Computed values

* trigonal Ni2AuIn2 intermetallic in P3m1, trigonal, gold-site cadmium (Cd_Au) (6-fold site), 1 in 6: PBEsol energy of substitution -0.16 eV
* monoclinic Al2InNAs2 in Cm, monoclinic, nitrogen-site sulfur (S_N), 1 in 6: r2SCAN+rVV10 energy of substitution -0.55 eV
* Ge4STe3 in Cm, I substituting for Te (site 1 of 4), 1 in 12: HSE06 (remark: doubtful: it includes the strain energy of another functional's geometry) energy of substitution 1.05 eV
* CaF2 in Pnma, Gd substituting for Ca, 1 in 8: PET-OMat-S (machine-learned potential) energy of substitution 1.63 eV
* HfWSi in Pnma, Al substituting for Si, 1 in 8: LDA (remark: doubtful: it includes the strain energy of another functional's geometry) energy of substitution 1.22 eV
* tetragonal yttrium cobalt silicide YCo9Si2 in I41/amd, tetragonal, cobalt-site nickel (Ni_Co) (12-fold site), 1 in 18: PBEsol energy of substitution -0.25 eV
* trigonal Ti3Fe8Al intermetallic in P3m1, trigonal, titanium-site magnesium (Mg_Ti) (next to 1 Al, 12 Fe and 3 Ti), 1 in 9: PBEsol energy of substitution 1.50 eV
* CaZn11 in I41/amd, Hg substituting for Zn (site 3 of 3), 1 in 22: PBEsol energy of substitution 0.27 eV
* Mg3ZnO4 in P-43m, P substituting for O, 1 in 16: r2SCAN+D3(BJ) (remark: doubtful: it includes the strain energy of another functional's geometry) energy of substitution 7.27 eV
* B8 AlP, aluminum-site magnesium (Mg_Al), 1 in 18: PBEsol energy of substitution 0.24 eV
* orthorhombic ordered Sn0.5Si0.5O2 in Cmmm, orthorhombic, oxygen-site bromine (Br_O) (3-fold site), 1 in 16: PBEsol energy of substitution 5.57 eV
* triclinic CaAsSe3 in P1, triclinic, selenium-site chlorine (Cl_Se) (site 4 of 6), 1 in 18: HSE06 (remark: doubtful: the cell, or its vacuum, may be too small for this result) energy of substitution -0.44 eV
* Na3GaF6 in R-3, Pb substituting for Ga, 1 in 4: PBEsol+D3(BJ) (remark: doubtful: it includes the strain energy of another functional's geometry) energy of substitution 3.89 eV
* monoclinic TiNb5 intermetallic in C2/m, monoclinic, titanium-site tungsten (W_Ti), 1 in 4: PET-MAD-S 1.6 (machine-learned potential) energy of substitution -0.30 eV
* Fe3Al in Fm-3m, Mo substituting for Al, 1 in 8: SevenNet-0 (machine-learned potential) energy of substitution 1.02 eV
* monoclinic silver zinc gallium selenide AgZn2GaSe4 in Pm, monoclinic, selenium-site bromine (Br_Se) (next to 1 Ga and 3 Zn), 1 in 16: PBEsol energy of substitution 0.73 eV
* rhombohedral magnesium lead fluoride MgPbF6 in R-3, rhombohedral, lead-site tin (Sn_Pb), 1 in 4: r2SCAN energy of substitution -3.25 eV
* orthorhombic lead oxide Pb3O4 in Pbam, orthorhombic, lead-site zinc (Zn_Pb) (site 2 of 2), 1 in 12: PBEsol energy of substitution 0.21 eV
* monoclinic barium platinum sulfide Ba6PtS5 in C2/m, monoclinic, sulfur-site chlorine (Cl_S) (site 3 of 3), 1 in 15: r2SCAN+rVV10 (remark: doubtful: it includes the strain energy of another functional's geometry) energy of substitution 0.36 eV
* tetragonal potassium copper nickel fluoride K2CuNiF6 in I4/mmm, tetragonal, copper-site zinc (Zn_Cu), 1 in 4: optB88-vdW (remark: doubtful: it includes the strain energy of another functional's geometry) energy of substitution -2.31 eV
* Sc5Hf3N8 in R-3m, Cl substituting for N (next to 2 Hf and 4 Sc), 1 in 16: PET-MAD-S 1.6 (machine-learned potential) energy of substitution 3.56 eV
* LiBr in F-43m, Te substituting for Br, 1 in 27: PBEsol energy of substitution 3.53 eV
* Nb4AlSnC2 in P-6m2, Ge substituting for C, 1 in 8: BEEF-vdW energy of substitution 3.66 eV
* monoclinic B6P5Sb in Cm, monoclinic, phosphorus-site germanium (Ge_P) (site 4 of 5), 1 in 10: PET-OMAD-S (machine-learned potential) energy of substitution 1.66 eV